DFT results

PdGe/SiGe(100) stack / r²SCAN with HSE06 band edges / electron barrier: 0.88 eV / hole barrier: 0.16 eV